Relaxed structures from a DFT study of these cases:
- C on O's site with added H near the interface of amorphous Al2O3 on bixbyite In2O3(001)
- C on O's site near the interface of amorphous Al2O3 on bixbyite In2O3(001)

They can include metastable forms and reference structures, such as a clean host or a free molecule. Learned potentials proposed many of the starting structures, and made any amorphous part.

A periodic cell (Al44CHIn48O137, charge +3), relaxed in r2SCAN:
231
Lattice="10.1571 0 0 0 10.1571 0 0 0 26.5713" pbc="T T T"
O 6.601 4.053 0.082
O 1.969 4.559 0.207
O 3.874 9.412 0.317
In 2.652 7.723 0.902
In 0.094 4.96 1.002
In 0.207 9.792 1.049
In 7.888 2.684 1.116
In 7.585 7.721 1.119
In 5.272 0.537 1.229
In 2.716 2.811 1.155
In 5.292 5.398 1.155
O 9.317 1.218 2.08
O 1.185 6.415 2.126
O 6.307 9.081 2.116
O 4.207 4.011 2.205
O 3.985 6.77 2.291
O 9.062 8.633 2.449
O 1.718 9.134 2.392
O 3.658 1.331 2.507
O 8.772 4.131 2.458
O 6.751 6.302 2.479
O 6.506 1.723 2.607
O 1.399 3.609 2.639
In 7.829 0.11 3.28
In 2.65 5.233 3.264
In 9.992 2.671 3.622
In 5.501 7.734 3.603
In 0.485 7.754 3.607
In 4.918 2.667 3.707
In 2.662 0.15 3.924
In 7.795 5.225 3.987
O 4.017 8.728 4.725
O 8.751 1.262 4.843
O 1.356 1.706 4.81
O 6.442 3.682 4.788
O 9.114 6.808 4.772
O 6.8 9.194 4.828
O 3.656 4.147 4.878
O 1.741 6.352 4.876
O 4.098 1.337 5.247
O 9.214 4.036 5.226
O 6.334 6.448 5.202
O 1.26 9.114 5.182
In 7.788 2.705 6.144
In 7.772 7.784 6.135
In 5.24 9.971 6.129
In 0.17 0.506 6.158
In 2.695 2.705 6.158
In 5.231 4.907 6.151
In 0.159 5.596 6.156
In 2.68 7.802 6.155
O 6.341 1.374 7.138
O 4.122 6.455 7.141
O 1.272 4.069 7.158
O 9.221 9.127 7.15
O 6.815 4.147 7.521
O 8.762 6.383 7.531
O 3.661 9.211 7.535
O 1.721 1.305 7.597
O 9.127 1.753 7.598
O 4.027 3.666 7.634
O 6.445 8.765 7.582
O 1.377 6.874 7.675
In 7.782 0.185 8.273
In 2.705 5.255 8.296
In 0.483 2.748 8.68
In 5.611 2.748 8.677
In 4.925 7.779 8.65
In 9.957 7.803 8.71
In 7.783 5.267 9.029
In 2.724 0.195 9.067
O 6.449 6.848 9.834
O 6.919 1.355 9.859
O 4.08 1.764 9.91
O 9.138 3.696 9.869
O 1.695 4.238 9.912
O 3.722 6.284 9.893
O 8.699 9.24 9.88
O 1.329 8.82 10.047
O 6.374 4.086 10.292
O 9.211 6.471 10.31
O 4.117 9.12 10.278
O 1.308 1.421 10.383
In 5.431 0.489 11.063
In 2.709 2.884 11.148
In 2.71 7.636 11.084
In 10.135 10.13 11.148
In 7.791 2.786 11.274
In 0.136 4.936 11.269
In 5.3 5.626 11.261
In 7.777 7.785 11.264
O 4.144 4.051 12.219
O 6.376 9.159 12.188
O 1.244 6.561 12.318
O 9.182 1.426 12.393
O 3.768 1.112 12.549
H 3.581 9.303 12.547
O 6.401 1.834 12.604
O 6.782 6.409 12.641
O 9.264 8.784 12.589
O 1.396 3.726 12.708
O 8.759 4.19 12.651
O 3.996 6.912 12.658
C 3.185 0.087 12.968
In 7.731 0.134 13.415
In 2.677 5.378 13.473
In 5.023 2.93 13.819
In 10.002 2.841 13.919
In 0.241 7.566 13.956
In 5.479 7.743 13.97
In 7.8 5.31 14.191
In 2.222 0.014 14.865
O 3.711 4.265 14.861
O 6.898 9.031 14.873
O 8.723 6.992 14.975
O 6.679 3.608 15.101
O 1.843 6.652 15.11
O 4.08 9.054 15.064
O 0.469 9.252 15.141
O 8.492 1.18 15.205
O 5.557 1.376 15.193
O 0.895 1.651 15.298
O 9.325 4.231 15.349
O 5.954 6.09 15.265
Al 7.077 2.007 15.809
Al 7.88 8.157 16.003
Al 4.681 0.192 16.126
Al 9.813 0.344 16.196
Al 6.04 4.741 16.356
O 3.154 1.078 16.477
O 1.558 3.951 16.512
Al 3.172 4.664 16.482
Al 10.095 4.725 16.841
Al 1.701 7.04 16.848
Al 1.743 2.141 16.915
O 8.964 9.114 17.04
O 4.676 3.924 17.195
O 0.095 6.434 17.316
O 6.936 7.552 17.333
O 7.494 4.84 17.425
O 7.232 2.077 17.547
O 5.644 9.954 17.495
O 3.045 6.077 17.558
O 0.45 1.106 17.662
O 1.418 8.505 17.833
O 9.736 3.889 18.439
Al 7.439 6.288 18.428
Al 9.788 8.136 18.364
Al 7.973 3.391 18.524
Al 5.826 8.392 18.484
O 2.377 2.836 18.556
Al 6.479 0.83 18.729
Al 4.132 3.152 18.712
O 4.122 8.166 18.843
O 5.894 6.46 19.231
Al 2.524 8.739 19.212
Al 0.662 0.699 19.399
O 4.933 1.717 19.382
Al 3.787 6.39 19.353
O 8.73 6.977 19.434
Al 1.055 3.58 19.572
O 6.783 9.396 19.578
O 6.806 3.888 19.711
O 4.165 4.561 19.737
O 9.723 9.464 19.674
O 2.369 0.238 19.751
O 7.673 1.464 19.976
O 2.127 7.222 20.02
O 0.253 2.171 20.299
Al 5.871 5.271 20.641
O 1.801 4.728 20.669
Al 8.175 9.849 20.693
Al 3.925 0.961 20.815
Al 6.496 2.556 20.964
O 4.351 6.376 21.185
Al 8.478 6.829 21.265
Al 1.522 6.339 21.435
O 3.075 2.406 21.52
Al 3.608 4.189 21.541
O 5.563 1.193 21.743
O 7.244 5.703 21.672
Al 9.341 2.287 21.761
O 5.42 3.917 21.806
O 7.817 8.402 21.808
O 3.713 9.484 21.763
O 9.978 6.17 21.945
O 9.114 0.538 22.05
O 7.796 2.994 22.083
Al 3.992 7.731 22.245
O 0.24 3.408 22.64
O 2.331 7.318 22.715
O 1.443 0.929 22.937
Al 1.916 2.791 22.98
Al 6.903 4.213 23.113
O 2.832 4.438 23.113
Al 2.892 10.132 23.193
Al 10.129 0.026 23.418
Al 9.934 4.997 23.391
Al 6.912 8.297 23.387
Al 5.698 1.163 23.504
O 5.196 7.758 23.532
O 0.089 8.518 23.922
O 6.872 10.014 24.009
O 4.059 0.913 24.102
O 8.405 4.676 24.133
O 6.089 5.39 24.145
O 6.156 2.718 24.153
O 7.937 7.345 24.422
O 0.878 5.843 24.494
Al 1.726 7.626 24.479
O 2.492 9.275 24.615
O 1.73 2.986 24.739
O 9.473 1.016 24.786
Al 4.85 6.371 24.909
Al 2.436 4.793 25.048
Al 7.468 5.753 25.277
O 3.135 6.756 25.314
Al 7.906 0.337 25.395
Al 9.431 7.745 25.387
Al 0.46 2.17 25.619
Al 5.343 3.225 25.633
O 4.228 4.604 25.598
Al 3.205 0.416 25.742
O 6.046 6.759 26.275
O 0.874 8.022 26.291
O 8.601 9.125 26.303
O 4.239 1.957 26.42
O 6.92 1.191 26.507
O 8.796 6.316 26.521
O 1.579 1.071 26.559
O 9.597 3.191 26.556

A periodic cell (Al44CHIn48O137, charge +3), relaxed in r2SCAN:
231
Lattice="10.1571 0 0 0 10.1571 0 0 0 26.5713" pbc="T T T"
O 6.52 4.079 0.084
O 1.979 4.548 0.287
O 3.893 9.495 0.334
In 2.695 7.795 0.93
In 0.086 4.999 1.043
In 0.218 9.85 1.03
In 7.889 2.726 1.079
In 7.596 7.779 1.114
In 5.306 0.596 1.216
In 2.71 2.801 1.212
In 5.343 5.456 1.227
O 9.322 1.262 2.065
O 1.2 6.46 2.121
O 6.314 9.122 2.122
O 4.213 4.053 2.199
O 4.01 6.814 2.328
O 9.073 8.681 2.445
O 1.722 9.188 2.388
O 3.678 1.357 2.518
O 8.754 4.158 2.455
O 6.792 6.362 2.503
O 6.523 1.767 2.599
O 1.392 3.646 2.675
In 7.835 0.143 3.275
In 2.658 5.268 3.26
In 9.981 2.692 3.624
In 0.48 7.789 3.599
In 5.522 7.779 3.626
In 4.929 2.698 3.707
In 2.664 0.178 3.933
In 7.8 5.25 4.008
O 4.014 8.756 4.728
O 8.749 1.277 4.844
O 1.346 1.713 4.788
O 6.445 3.709 4.783
O 9.11 6.843 4.786
O 6.812 9.216 4.84
O 3.66 4.169 4.867
O 1.736 6.375 4.853
O 4.106 1.362 5.243
O 9.21 4.053 5.23
O 6.333 6.47 5.22
O 1.245 9.126 5.183
In 2.687 2.726 6.133
In 7.778 2.711 6.143
In 0.16 5.622 6.144
In 2.672 7.806 6.139
In 5.239 9.987 6.129
In 0.156 0.512 6.162
In 5.221 4.925 6.157
In 7.764 7.801 6.168
O 6.342 1.375 7.128
O 1.271 4.091 7.133
O 4.101 6.467 7.138
O 9.205 9.143 7.213
O 1.707 1.316 7.521
O 6.798 4.135 7.5
O 3.659 9.22 7.512
O 9.101 1.752 7.613
O 4.009 3.689 7.624
O 8.755 6.385 7.552
O 1.355 6.865 7.627
O 6.426 8.774 7.611
In 7.751 0.188 8.316
In 2.685 5.273 8.312
In 0.47 2.803 8.628
In 5.574 2.72 8.652
In 4.86 7.797 8.654
In 9.969 7.782 8.726
In 2.695 0.197 8.998
In 7.771 5.233 9.009
O 4.037 1.738 9.828
O 9.108 3.699 9.85
O 6.393 6.803 9.756
O 6.823 1.296 9.882
O 1.679 4.271 9.931
O 3.644 6.353 9.9
O 1.337 8.795 9.922
O 8.691 9.22 9.989
O 1.28 1.511 10.203
O 6.337 4.066 10.238
O 4.048 9.123 10.32
O 9.188 6.49 10.366
In 0.011 0.126 11.008
In 5.256 0.494 11.141
In 2.71 2.833 11.132
In 7.713 2.754 11.228
In 5.23 5.59 11.193
In 2.643 7.693 11.174
In 7.644 7.747 11.161
In 0.106 4.904 11.306
O 4.152 4.014 12.156
O 6.426 9.16 12.166
H 2.775 0.578 12.333
O 8.97 1.338 12.376
O 6.755 6.369 12.55
O 1.207 6.475 12.488
O 3.511 1.163 12.565
O 6.24 1.844 12.554
O 8.707 4.092 12.602
O 3.985 6.878 12.618
O 1.339 3.612 12.669
C 0.824 9.514 12.871
In 2.766 5.216 13.352
O 9.99 8.912 13.352
In 7.447 0.284 13.525
In 4.906 2.742 13.88
In 9.999 2.659 13.881
In 5.504 7.666 13.908
In 7.742 5.201 14.105
In 0.463 7.069 14.476
In 2.434 9.89 14.518
O 3.68 4.073 14.794
O 8.642 6.943 14.798
O 6.931 8.94 14.845
O 4.213 8.955 14.995
O 5.798 1.187 15.131
O 0.978 1.281 15.106
O 6.667 3.53 15.111
O 8.612 1.1 15.239
O 9.333 4.129 15.228
O 5.957 6.024 15.188
O 2.271 6.243 15.278
O 1.162 8.69 15.717
Al 7.208 1.987 15.844
Al 7.897 8.064 15.971
Al 4.793 0.075 16.077
Al 10.059 0.142 16.159
O 3.3 1.036 16.208
Al 6.021 4.715 16.326
Al 3.036 4.807 16.318
O 1.564 3.753 16.36
Al 0.008 4.601 16.694
Al 1.901 2.002 16.755
O 0.143 6.342 16.891
Al 1.719 7.203 16.901
O 9.063 9.015 16.946
O 4.6 4.023 17.114
O 6.971 7.528 17.334
O 7.473 4.832 17.398
O 0.613 1.005 17.577
O 7.234 2.048 17.575
O 5.598 9.865 17.557
O 2.834 5.998 17.701
O 1.35 8.348 18.234
O 9.742 3.86 18.302
Al 7.568 6.286 18.414
O 2.419 2.753 18.452
Al 7.976 3.408 18.481
Al 9.749 8.286 18.498
Al 4.144 3.168 18.605
Al 5.809 8.258 18.605
Al 6.457 0.788 18.746
O 4.084 7.976 18.938
Al 0.744 0.739 19.353
O 4.953 1.753 19.359
Al 1.085 3.597 19.376
O 6.191 6.579 19.406
O 8.901 6.961 19.414
Al 3.32 6.156 19.481
Al 2.584 8.698 19.476
O 6.784 9.382 19.612
O 6.899 3.92 19.733
O 4.263 4.521 19.696
O 9.668 9.625 19.673
O 2.426 0.265 19.789
O 7.667 1.458 20.008
O 0.294 2.227 20.219
O 1.836 4.917 20.229
O 2.178 7.313 20.437
Al 5.953 5.33 20.642
Al 8.162 9.884 20.727
Al 3.946 1.001 20.804
Al 6.521 2.579 20.956
O 4.335 6.242 21.238
Al 8.581 6.801 21.287
O 3.125 2.473 21.528
Al 3.751 4.212 21.483
O 5.567 1.219 21.733
Al 9.324 2.298 21.666
O 7.331 5.687 21.739
Al 1.669 6.14 21.721
O 5.488 3.936 21.82
O 7.891 8.385 21.806
O 3.735 9.488 21.76
O 10.053 6.12 22.029
O 9.147 0.566 22.052
O 7.801 2.977 22.107
Al 3.989 7.705 22.208
O 0.19 3.413 22.576
O 2.522 4.673 22.686
O 1.492 0.974 22.922
Al 1.867 2.856 22.856
O 2.427 7.333 22.925
Al 6.955 4.238 23.118
Al 2.93 10.145 23.203
Al 0.014 0.074 23.415
Al 9.946 4.972 23.45
Al 6.943 8.296 23.365
Al 5.739 1.185 23.491
O 5.218 7.758 23.498
O 0.114 8.566 23.945
O 6.912 10.028 23.982
O 4.109 0.927 24.103
O 6.178 2.737 24.156
O 8.427 4.665 24.2
O 6.122 5.411 24.162
O 7.956 7.365 24.436
O 1.728 3.141 24.631
O 0.874 5.865 24.58
Al 1.763 7.722 24.576
O 2.481 9.379 24.669
O 9.517 1.068 24.787
Al 4.838 6.393 24.89
Al 2.35 4.883 25.179
O 4.128 4.617 25.316
Al 7.477 5.787 25.29
Al 7.941 0.374 25.368
Al 9.445 7.781 25.389
O 3.148 6.839 25.482
Al 0.496 2.264 25.575
Al 5.289 3.298 25.566
Al 3.241 0.498 25.744
O 6.029 6.769 26.285
O 0.876 8.082 26.32
O 8.614 9.164 26.296
O 4.241 2.033 26.414
O 1.609 1.183 26.538
O 6.958 1.205 26.501
O 9.618 3.253 26.541
O 8.796 6.354 26.546

A periodic cell (Al44CHIn48O137, charge +3), relaxed in r2SCAN:
231
Lattice="10.1571 0 0 0 10.1571 0 0 0 26.5713" pbc="T T T"
O 6.61 4.054 0.087
O 1.976 4.559 0.213
O 3.881 9.418 0.323
In 2.659 7.731 0.895
In 0.097 4.967 0.994
In 0.21 9.801 1.038
In 7.898 2.689 1.12
In 5.292 5.4 1.146
In 7.585 7.727 1.107
In 5.277 0.547 1.231
In 2.717 2.811 1.153
O 9.33 1.229 2.088
O 1.184 6.421 2.116
O 6.313 9.09 2.108
O 4.207 4.019 2.203
O 3.987 6.774 2.28
O 9.062 8.644 2.436
O 1.718 9.15 2.39
O 3.656 1.341 2.514
O 8.779 4.141 2.463
O 6.751 6.31 2.472
O 6.505 1.734 2.613
O 1.41 3.603 2.654
In 2.651 5.244 3.25
In 7.834 0.119 3.269
In 9.993 2.691 3.636
In 5.501 7.744 3.585
In 0.483 7.773 3.586
In 4.912 2.683 3.705
In 2.648 0.175 3.928
In 7.791 5.241 3.982
O 4.014 8.748 4.686
O 8.744 1.28 4.837
O 6.429 3.706 4.781
O 1.74 6.381 4.844
O 9.103 6.839 4.758
O 6.804 9.207 4.815
O 1.35 1.736 4.872
O 3.66 4.177 4.881
O 9.204 4.059 5.239
O 6.325 6.466 5.198
O 1.246 9.143 5.178
O 4.082 1.367 5.259
In 7.755 2.719 6.125
In 0.15 5.654 6.13
In 2.682 7.812 6.118
In 7.762 7.8 6.137
In 5.244 9.985 6.096
In 0.146 0.519 6.166
In 2.708 2.753 6.176
In 5.226 4.932 6.16
O 6.318 1.392 7.134
O 1.298 4.157 7.11
O 4.117 6.478 7.156
O 9.204 9.156 7.158
O 3.652 9.234 7.435
O 6.808 4.164 7.521
O 8.758 6.404 7.534
O 9.09 1.778 7.579
O 1.367 6.906 7.636
O 6.429 8.774 7.562
O 1.662 1.401 7.727
O 4.011 3.719 7.666
In 7.746 0.193 8.277
In 2.703 5.346 8.355
In 0.386 2.926 8.54
In 4.916 7.785 8.649
In 5.602 2.772 8.687
In 9.97 7.826 8.713
In 2.779 0.181 8.97
In 7.763 5.295 9.038
O 6.428 6.845 9.833
O 6.906 1.383 9.854
O 4.05 1.796 9.911
O 9.13 3.712 9.879
O 1.651 4.193 9.867
O 8.63 9.213 9.874
O 3.625 6.417 9.997
O 1.312 8.922 9.961
O 4.212 9.186 10.122
O 6.354 4.112 10.298
O 9.212 6.481 10.306
O 1.503 1.29 10.856
In 5.431 0.481 11.068
In 2.796 3.018 11.129
In 10.036 10.029 11.175
H 2.123 0.68 11.284
In 7.763 2.801 11.29
In 0.148 4.981 11.298
In 5.268 5.668 11.282
In 7.747 7.752 11.296
In 2.804 7.961 11.321
O 6.372 9.142 12.189
O 4.197 4.037 12.258
O 1.26 6.594 12.341
O 9.143 1.398 12.358
O 3.761 0.698 12.542
O 6.361 1.823 12.601
O 9.227 8.741 12.627
O 1.417 3.76 12.688
O 8.777 4.165 12.654
O 6.801 6.374 12.655
O 4.056 6.863 12.735
C 2.943 9.921 12.78
In 7.692 0.121 13.432
In 2.684 5.392 13.497
In 10.033 2.814 13.906
In 5.015 2.874 13.873
In 0.26 7.543 13.985
In 5.465 7.715 14.059
In 7.811 5.283 14.205
In 2.295 10.11 14.823
O 3.709 4.23 14.865
O 6.918 8.996 14.891
O 8.743 6.957 15.002
O 6.694 3.562 15.119
O 1.864 6.6 15.143
O 8.522 1.149 15.2
O 5.599 1.305 15.204
O 4.092 8.941 15.22
O 0.522 9.204 15.179
O 0.93 1.616 15.268
O 9.349 4.203 15.346
O 5.981 6.043 15.292
Al 7.109 1.966 15.827
Al 7.911 8.136 16.02
Al 4.698 0.146 16.161
Al 9.859 0.311 16.183
Al 6.068 4.698 16.377
O 3.184 1.071 16.453
O 1.575 3.928 16.516
Al 3.185 4.654 16.486
Al 10.118 4.711 16.838
Al 1.772 2.118 16.89
Al 1.729 7.033 16.866
O 8.989 9.101 17.052
O 4.69 3.902 17.2
O 0.121 6.42 17.329
O 6.959 7.539 17.347
O 7.522 4.819 17.437
O 5.672 9.945 17.53
O 0.48 1.09 17.649
O 7.264 2.057 17.563
O 3.066 6.057 17.58
O 1.441 8.49 17.859
O 9.761 3.876 18.442
Al 7.465 6.272 18.436
Al 9.813 8.123 18.375
Al 8.003 3.376 18.534
Al 5.853 8.378 18.503
O 2.399 2.812 18.554
Al 6.509 0.816 18.749
Al 4.148 3.134 18.715
O 4.149 8.15 18.868
O 5.923 6.444 19.246
Al 2.55 8.726 19.231
Al 0.69 0.689 19.389
O 4.961 1.711 19.398
Al 3.807 6.372 19.36
O 8.752 6.963 19.446
Al 1.079 3.564 19.565
O 6.812 9.381 19.6
O 6.836 3.875 19.723
O 4.19 4.543 19.742
O 9.75 9.456 19.682
O 2.396 0.229 19.757
O 7.701 1.453 19.994
O 2.153 7.209 20.038
O 0.276 2.156 20.297
Al 5.895 5.255 20.647
O 1.821 4.71 20.669
Al 8.206 9.835 20.703
Al 3.943 0.952 20.819
Al 6.514 2.543 20.972
O 4.368 6.352 21.197
Al 8.498 6.816 21.272
Al 1.541 6.319 21.442
O 3.096 2.397 21.531
Al 3.629 4.182 21.544
O 7.262 5.691 21.687
O 5.579 1.181 21.752
Al 9.356 2.276 21.754
O 5.44 3.904 21.815
O 7.843 8.389 21.819
O 3.73 9.472 21.77
O 9.997 6.156 21.953
O 9.133 0.529 22.06
O 7.813 2.981 22.096
Al 4.006 7.718 22.244
O 0.253 3.397 22.642
O 2.347 7.306 22.722
O 1.461 0.925 22.948
Al 1.931 2.785 22.98
Al 6.92 4.206 23.115
O 2.844 4.436 23.115
Al 2.909 10.125 23.196
Al 10.147 0.022 23.424
Al 9.948 4.985 23.395
Al 6.928 8.292 23.388
Al 5.711 1.157 23.509
O 5.21 7.749 23.533
O 0.103 8.512 23.924
O 6.883 10.008 24.015
O 4.072 0.907 24.109
O 8.42 4.668 24.141
O 6.171 2.709 24.162
O 6.1 5.378 24.152
O 7.949 7.338 24.425
O 0.888 5.837 24.502
Al 1.738 7.621 24.478
O 2.503 9.271 24.62
O 1.742 2.988 24.742
O 9.487 1.013 24.792
Al 4.862 6.373 24.904
Al 2.446 4.792 25.05
Al 7.48 5.748 25.278
O 3.146 6.755 25.319
Al 7.916 0.339 25.395
Al 9.443 7.742 25.385
Al 0.469 2.174 25.617
Al 5.354 3.227 25.633
O 4.237 4.604 25.606
Al 3.215 0.417 25.741
O 6.055 6.761 26.273
O 0.882 8.024 26.293
O 8.611 9.124 26.298
O 4.249 1.96 26.425
O 6.937 1.188 26.518
O 8.804 6.316 26.524
O 1.588 1.076 26.559
O 9.608 3.191 26.559

A periodic cell (Al44CHIn48O137, charge +4, net moment 1 μB), relaxed in r2SCAN:
231
Lattice="10.1571 0 0 0 10.1571 0 0 0 26.5713" pbc="T T T"
O 6.705 4.122 0.054
O 2.136 4.558 0.163
O 3.908 9.349 0.315
In 2.65 7.721 0.943
In 0.192 4.963 0.966
In 0.226 9.789 1.045
In 7.966 2.716 1.136
In 2.756 2.773 1.155
In 5.307 5.408 1.162
In 7.622 7.72 1.159
In 5.28 0.503 1.263
O 9.337 1.229 2.058
O 1.227 6.412 2.11
O 6.331 9.079 2.134
O 4.257 3.989 2.186
O 4.007 6.77 2.325
O 1.739 9.139 2.409
O 3.685 1.308 2.533
O 8.828 4.161 2.453
O 6.761 6.301 2.489
O 9.096 8.647 2.458
O 6.537 1.728 2.575
O 1.425 3.626 2.583
In 7.855 0.123 3.291
In 2.686 5.225 3.275
In 10.024 2.697 3.621
In 5.518 7.736 3.647
In 0.515 7.753 3.616
In 4.95 2.653 3.714
In 2.674 0.158 3.963
In 7.821 5.229 3.991
O 8.767 1.29 4.826
O 1.373 1.728 4.786
O 6.469 3.678 4.773
O 9.136 6.819 4.759
O 4.038 8.736 4.814
O 6.812 9.207 4.824
O 3.683 4.132 4.864
O 1.761 6.363 4.864
O 9.238 4.047 5.223
O 6.356 6.448 5.218
O 1.28 9.129 5.204
O 4.112 1.34 5.274
In 7.811 7.806 6.129
In 0.161 0.53 6.154
In 2.703 2.731 6.169
In 7.804 2.722 6.159
In 5.254 4.882 6.151
In 0.17 5.613 6.164
In 2.67 7.812 6.191
In 5.268 9.993 6.166
O 6.358 1.387 7.147
O 4.11 6.427 7.098
O 9.22 9.156 7.149
O 1.294 4.104 7.163
O 1.705 1.33 7.519
O 6.816 4.152 7.519
O 8.765 6.395 7.526
O 9.12 1.773 7.6
O 6.466 8.773 7.559
O 4.028 3.694 7.663
O 1.373 6.889 7.656
O 3.713 9.187 7.772
In 7.775 0.216 8.324
In 2.707 5.302 8.35
In 5.015 7.655 8.543
In 5.603 2.739 8.703
In 0.463 2.811 8.663
In 9.96 7.82 8.716
In 7.787 5.277 9.04
In 2.595 0.269 9.06
O 6.456 6.864 9.835
O 6.858 1.364 9.905
O 4.048 1.653 9.859
O 9.126 3.735 9.862
O 1.725 4.301 9.934
O 3.711 6.552 9.902
O 8.705 9.242 9.865
O 1.353 8.861 9.997
O 1.21 1.513 10.263
O 6.343 4.118 10.28
O 9.215 6.497 10.306
In 10.106 0.013 11.125
In 2.707 2.903 11.178
In 5.331 0.655 11.279
In 7.774 2.819 11.284
In 0.117 4.953 11.296
In 5.285 5.672 11.304
In 2.622 7.705 11.264
In 7.79 7.809 11.293
O 3.478 9.609 11.708
O 6.381 9.219 12.091
H 1.836 0.583 12.173
O 4.145 4.122 12.204
O 9.162 1.45 12.363
O 1.203 6.568 12.354
C 2.82 0.319 12.606
O 3.567 1.52 12.626
O 8.736 4.201 12.649
O 6.785 6.454 12.645
O 9.29 8.81 12.592
O 6.407 1.892 12.651
O 1.352 3.76 12.696
O 3.988 6.884 12.701
In 7.731 0.139 13.406
In 2.672 5.346 13.482
In 10.008 2.824 13.934
In 4.926 2.854 13.862
In 0.247 7.566 13.999
In 5.425 7.733 14.03
In 7.778 5.298 14.196
In 2.41 10.095 14.698
O 6.92 8.999 14.825
O 3.711 4.249 14.872
O 8.728 6.97 14.982
O 6.665 3.572 15.099
O 1.851 6.565 15.129
O 8.541 1.157 15.187
O 5.611 1.296 15.196
O 0.959 1.593 15.223
O 4.115 8.923 15.242
O 0.649 9.193 15.182
O 5.967 6.071 15.273
O 9.316 4.215 15.351
Al 7.112 1.98 15.801
Al 7.886 8.154 15.99
Al 9.917 0.307 16.135
Al 4.709 0.152 16.161
Al 6.032 4.706 16.34
O 3.196 1.069 16.417
O 1.561 3.924 16.502
Al 3.158 4.678 16.477
Al 1.783 2.104 16.841
Al 10.116 4.725 16.823
Al 1.717 7.062 16.836
O 9.01 9.1 16.991
O 4.666 3.927 17.194
O 0.109 6.438 17.312
O 6.949 7.571 17.338
O 7.482 4.838 17.416
O 5.665 9.955 17.541
O 0.488 1.098 17.62
O 7.256 2.072 17.55
O 3.041 6.077 17.578
O 1.428 8.495 17.864
Al 9.8 8.126 18.343
O 9.742 3.898 18.428
Al 7.442 6.287 18.409
O 2.389 2.809 18.539
Al 7.98 3.412 18.499
Al 5.839 8.393 18.505
Al 6.514 0.83 18.737
Al 4.132 3.142 18.692
O 4.136 8.158 18.884
O 5.916 6.461 19.248
Al 2.532 8.728 19.228
Al 3.785 6.378 19.344
Al 0.684 0.699 19.354
O 4.965 1.739 19.4
O 8.73 6.955 19.439
Al 1.061 3.564 19.532
O 6.807 9.39 19.602
O 6.842 3.903 19.727
O 4.173 4.548 19.733
O 9.737 9.467 19.654
O 2.389 0.236 19.751
O 7.697 1.46 19.999
O 2.138 7.212 20.049
O 0.266 2.16 20.287
Al 5.871 5.263 20.636
O 1.796 4.697 20.667
Al 8.211 9.841 20.678
Al 3.917 0.954 20.795
Al 6.491 2.546 20.946
O 4.35 6.348 21.194
Al 8.464 6.796 21.255
Al 1.503 6.307 21.431
O 3.074 2.389 21.534
Al 3.597 4.18 21.519
O 5.557 1.177 21.734
Al 9.314 2.283 21.721
O 5.41 3.907 21.811
O 7.19 5.725 21.751
O 7.87 8.391 21.809
O 3.706 9.472 21.763
O 9.956 6.131 21.957
O 9.117 0.536 22.058
O 7.781 3.003 22.083
Al 3.968 7.724 22.202
O 0.208 3.375 22.668
O 2.317 7.292 22.718
O 1.452 0.904 22.972
Al 1.901 2.769 22.956
Al 6.843 4.203 23.102
O 2.824 4.429 23.098
Al 2.902 10.11 23.199
Al 10.123 0.02 23.418
Al 9.886 4.968 23.402
Al 6.971 8.318 23.359
Al 5.704 1.143 23.475
O 5.226 7.811 23.485
O 0.063 8.507 23.945
O 6.895 10.016 24.013
O 4.088 0.861 24.126
O 6.181 2.69 24.133
O 8.323 4.69 24.139
O 5.921 5.328 24.257
O 0.863 5.799 24.505
O 7.872 7.308 24.462
Al 1.713 7.582 24.472
O 2.522 9.213 24.615
O 1.77 2.963 24.727
O 9.488 1.014 24.806
Al 4.913 6.656 24.874
Al 2.48 4.764 24.951
O 3.183 6.663 25.251
Al 7.903 0.381 25.396
Al 7.434 5.679 25.376
Al 9.395 7.743 25.394
Al 0.505 2.149 25.601
O 4.305 4.397 25.603
Al 3.232 0.359 25.74
Al 5.528 3.02 25.724
O 6.025 6.803 26.308
O 0.878 7.993 26.294
O 8.574 9.153 26.318
O 6.881 1.346 26.426
O 4.274 1.88 26.463
O 9.681 3.213 26.545
O 8.801 6.313 26.545
O 1.615 1.044 26.554
